Calculations on a Ga atom (bonded to 5 O; 3.84 Å from the defect) at an O vacancy holding two H (charge 0; as two H on metals; the missing O was bonded to 2 Ga and 1 Zn; nearest metals Zn at 1.8 Å, Ga at 2.0 Å, Ga at 2.2 Å, In at 3.6 Å and Zn at 3.7 Å) in amorphous InGaZnO4 quenched at 270 K/ps with HSE06 on r2SCAN geometries (remark: such values missed their lab check; a learned potential made the glass; includes a lasting rearrangement of the glass) yield a ⁷¹Ga C_Q of -27.3 MHz.